Simulation summary

A substitutional Al impurity at the Ti site in rutile titania (P4_2/mnm) (charge +1, spin 1, about Cs symmetry, nucleus: Ti with 6 O at 1.83 to 2.15 Å, 2.15 Å from the atom with the most spin) was studied in PBEsol on HSE06 geometries, where its ⁴⁷Ti isotropic hyperfine coupling constant equals 2.20 MHz, its anisotropic HFCC b(⁴⁷Ti) in A∥ = A_iso + 2b equals -0.05 MHz, its CQ(⁴⁷Ti) equals 16.5 MHz and its atomic spin population (Voronoi partitioning) equals -0.030 electrons.

the reaction SiI3OC(CH3)(CHC(CH3)(O))* → acac* + SiI3* on Si-terminated NiSi2(111) (acac: acetylacetonate) was studied in optB88-vdW//rev-vdW-DF2 (remark: not checked against measurements; a lower, chelated state may have been missed), where its reaction energy relative to isolated adsorbed species, without coadsorbate interactions equals -0.28 eV.

the reaction SiI(CH3)3* → SiI(CH3)2* + CH3* on Mo(110) was studied in RPBE//rev-vdW-DF2 (remark: the path may rise further; only an estimate, as no saddle converged; further bonds break past the saddle; the top lies below the separated reactants or products), where its ETS − EIS, with the adsorbed reactant as initial state equals 0.68 eV and its transition-state energy relative to the gas-phase reactant equals 0.56 eV.

An O atom (bonded to 2 Si at 1.63 to 1.64 Å with an angle of 116°; 2.7 Å into the amorphous SiO2 from the interface) in a stack of amorphous SiO2 on amorphous InGaZnO4 (model 2) was studied in HSE06 ΔSCF (remark: atoms' shifts narrowly missed their lab check; one small model of the interface; includes this model's interface dipole), where its oxygen 1s binding energy minus its average over the interior of the amorphous InGaZnO4 layer equals 1.58 eV.

Within HSE06, N on O's site in amorphous In-Ga oxide (In:Ga = 1:2) (at an O site originally bonded to Ga at 1.93 Å, Ga at 1.95 Å, Ga at 1.97 Å, In at 2.15 Å, Fermi level at the conduction band minimum, against ½N2 and ½O2) (remark: a learned potential made the glass; not checked against measurements, and a related check on crystals missed; a single hole may be bound too weakly; one site in one model; may include the glass's own relaxation; includes a lasting rearrangement of the glass) is found to have an E^f (q = 0) of 4.66 eV.

the reaction CH3OH* → CH2OH* + H* on Ru(10-11) was studied in harmonic transition-state theory on RPBE//rev-vdW-DF2, where its log10 k_fwd (s⁻¹) at 200 °C equals 5.5, its log10 k_fwd (s⁻¹) at 300 °C equals 6.6, its log10 k_fwd (s⁻¹) at 400 °C equals 7.4, its lg(k_rev/s⁻¹) at 300 °C, site-normalised, unit coverages equals 5.7 and its log10 of the reaction probability per gas-surface collision at 300 °C equals -7.9.

gaseous BFBr (name: bromofluoroboron) was studied in binary-encounter-Bethe (BEB) theory on Hartree-Fock orbitals with an ωB97M-V threshold (remark: not checked against measurements), where its maximum total electron ionization cross section σ_max equals 6.36 Å² and its electron ionization (EI) cross-section peak energy equals 74 eV.

Within r2SCAN, Ge (germanium) (Fd-3m) (under uniaxial tension along [111], all other stress components relaxed) is found to have a minimum phonon frequency over q-points commensurate with a small supercell at a tensile strain of 15% (excluding acoustic modes at Γ, imaginary given as negative) of 2.13 THz.

H2 adsorption on clean Ia-3 In2O3(111) (molecular adsorbate, areal density 0.56 nm⁻²) was studied in ωB97M-V//r2SCAN+rVV10, where its E_slab+ads − E_slab − E_ads,free equals -0.15 eV.

Within LAK + Landauer transport, the Ir (fcc)/WSi2 (C11b) interface in the (111)/(110) orientation (ordered bottom → top, 3:1 lateral supercell, strained ≤2.3%, close-packed directions in parallel) (remark: the same calculation in r2SCAN missed its lab check on sharp joins of pure metals; an idealized interface; sensitive to the cell, as the crystal has few channels) is found to have an areal resistance of 11.7 fΩ m², a 1 − T̄ for electrons incident from the lower Ir (T̄ = mean transmission probability) of 96.7 %, a mean electron reflection probability for incidence from the upper WSi2 of 51.1 % and a Landauer G/A of 0.06326 ×10¹⁵ S/m².

Within HSE06 on r2SCAN geometries, an O atom (bonded to 1 Ga and 2 Zn; 3.85 Å from the defect) at an O vacancy (charge +2; the missing O was bonded to 2 In and 1 Ga; nearest metals Ga at 1.7 Å, In at 2.5 Å, In at 2.7 Å, Zn at 3.1 Å and In at 3.4 Å) in low-density a-InGaZnO4 model with ρ = 4.75 g·cm⁻³ (remark: such values missed their lab check; a learned potential made the glass) is found to have a ¹⁷O quadrupolar coupling constant C_Q of 4.50 MHz.

Within LAK on r2SCAN geometries, 4H-SiC (P63mc) with In on 6.25% of the C sites (3.0×10²¹ cm⁻³) (periodic array of neutral dopants, site beside 4 Si (hexagonal), at the undoped r2SCAN lattice, site symmetry 3m, no spin-orbit coupling) (remark: not checked against measurements; another form is close in energy, and other methods may prefer it) is found to have a band velocity relative to the undoped band's (corrected for the array's band folding, valence band, at the level that one hole per dopant would reach) of 0.73, a fraction of spectral weight preserved in the unfolded valence band at the energy that one hole per impurity atom would reach of 64 %, a share of the band on In (valence band, at the level that one hole per dopant would reach) of 0.3 % and a share of the band on the replaced atom before doping (valence band, at the level that one hole per dopant would reach) of 4.6 %.

*CH2CHCCH + *O → *CHCHCCH + *OH on Rh(211) was studied in optB88-vdW//rev-vdW-DF2 (remark: not checked against measurements), where its reaction energy relative to isolated adsorbed species, without coadsorbate interactions equals -0.09 eV.

the gas-phase ion-pair formation e⁻ + Et2S2 → CH3CH2SSCH2CH2⁺ (rearranged) + H⁻ + e⁻ (parent molecule: diethyl disulfide) was studied in B2GP-PLYP-D3(BJ)//ωB97X-D3(BJ) (remark: not checked against measurements), where its minimum energy thermochemically required for the reaction at 0 K equals 9.85 eV.

Sb substituting for Si at the coincidence interface of B20 CoSi(001) with Ta-terminated WC-type TaN(0001) (areal solute density 1/1.54 nm⁻², commensurate 8:21 surface cells, θ = 0°, ε(TaN) = -0.5%, -1.5%) was studied in r2SCAN (remark: this method missed its lab check; an idealized interface, with no sites tried inside the TaN; the host has moments that may be an artifact; the interface was relaxed in a higher electronic state; the conductor would break within itself first), where its solute-induced change in the work of separation per solute atom in the Rice-Wang model, solute on the CoSi side after fracture (negative = embrittling) equals -1.94 eV and its ΔW_sep (solute on the CoSi fracture surface) equals -0.20 J/m2.

Within a collision-limit estimate on r2SCAN-D4//PBE0-D3(BJ), the gas-phase reaction V(NtBu)(OEt)3 → V(NtBu)(OEt)2 + OEt (remark: not checked against measurements) is found to have a log10 of the upper limit to the high-pressure-limit rate constant (s⁻¹) at 200 °C of -18.3, a log10 of the upper limit to the high-pressure-limit rate constant (s⁻¹) at 300 °C of -11.3 and a log10 of the upper limit to the high-pressure-limit rate constant (s⁻¹) at 400 °C of -6.4.

An O atom (bonded to 3 In and 1 Ga; 3.57 Å from the defect) at interstitial H (charge -1; as H on metal; nearest metals In at 1.8 Å, In at 2.2 Å, Ga at 2.6 Å, In at 2.8 Å and In at 3.4 Å) in amorphous phase of In-Ga-Zn-O with 3:1:1 cation stoichiometry was studied in r2SCAN (remark: not checked against measurements; a learned potential made the glass; usually not the lowest form at this charge; includes a lasting rearrangement of the glass; without the cell's charged background, about 0.2 eV higher per unit of positive charge; with the core hole its sign may differ), where its initial-state O 1s core-level binding energy shift relative to the O average in the defect-free film equals 0.84 eV and its initial-state O 1s core-level binding energy shift relative to the same atom in the defect-free structure equals -0.03 eV.

Within HISS, a substitutional Br impurity at the O site in low quartz (silicon dioxide) (net spin moment: 1 μB for charge 0, 0 μB for charge -1) (remark: such values missed their lab check) is found to have a vertical emission energy for radiative electron capture at charge state 0 of 0.40 eV, a vertical defect-to-conduction-band transition energy, initial charge -1 of 5.23 eV, a vertical photoluminescence energy for hole capture at charge -1 of 3.74 eV and a vertical photoionization energy for hole emission from charge state 0 of 8.57 eV.

gaseous CHCl2I (name: dichloroiodomethane) was studied in ωB97M-V//ωB97X-D3(BJ), where its cation energy change on optimisation from the neutral molecule's geometry equals -0.16 eV and its anion total energy change from the neutral's equilibrium geometry to its own (a weakly bound complex of fragments) equals -1.36 eV.

Within r2SCAN, Pd_Al at the (110) APB in RuAl (ruthenium aluminide) (Pm-3m) (R = 1/2[1-11], after in-plane sliding away from the ideal structure) (remark: not checked against measurements) is found to have a segregation energy at the site closest to the fault plane (negative = bound) of -0.550 eV.

Within transition-state theory on rev-vdW-DF2//r2SCAN+rVV10, the reaction Hf(NMe2)4 → C8H23HfN4* + H* (by C-H scission; Hf(NMe2)4 = tetrakis(dimethylamido)hafnium) at a full inhibitor layer of butanethiol (bound by BuSH → C4H9S* + ½ H2; 6.1 per nm²), less one molecule per cell, on bare Cu(111) (1.48 nm² cell, gas at 10 Pa) (remark: not checked against measurements; a higher saddle may lie on the way; with estimated vibrations) is found to have an Arrhenius activation energy for reaction from the adsorbed state (250 °C) of 3.02 eV, a log10[k(250 °C)/s⁻¹] for the adsorbed precursor state reacting of -19.2 and a log10 of the reaction probability at 250 °C of -33.7.

The band of the O-H stretch of hydrogen-bonded OH bonded to two Al (one mode per cell) at the reacting site after the step O-H* + O-HfCl3* → (O)2HfCl2* + HCl (earlier: HfCl4 binds at O-H and loses Cl as HCl) on hydroxylated α-Al2O3(0001) with a bridging OH density of 15.3 nm⁻² (cell area 1.4 nm²) was studied in r2SCAN+rVV10 (remark: such values missed their lab check in r2SCAN+rVV10; the product may have lower forms; rough for a hydrogen-bonded group), where its fundamental frequency in the Morse oscillator model equals 3454 cm⁻¹.

Within ωB97M-V//ωB97X-D3(BJ), the gas-phase dissociation Mo(EtCp)(CO)(NO)⁺ → Mo(EtCp)(NO)⁺ + CO (remark: not checked against measurements; the double hybrid and the other functionals disagree; spin-contaminated) is found to have an energy of dissociation at 0 K of 1.47 eV.

MoO2Cl2 adsorbed on a full inhibitor layer of acetic acid (bound by AcOH + OH* → C2H3O2* + H2O; 3.4 per nm²) on amorphous WO3 surface bearing 4.1 OH groups per square nanometer, a model of the native oxide on W metal (1.46 nm² supercell) was studied in transition-state theory on optB88-vdW//r2SCAN+rVV10 (remark: not checked against measurements; one patch of a glass that a learned potential made; with estimated vibrations), where its molecular desorption activation energy from the local Arrhenius slope at 400 °C equals 0.91 eV, its lg(k_des/s⁻¹), molecular desorption, T = 250 °C equals 9.1, its lg(k_des/s⁻¹), molecular desorption, T = 400 °C equals 11.1 and its lg(k_des/s⁻¹), molecular desorption, T = 550 °C equals 12.3.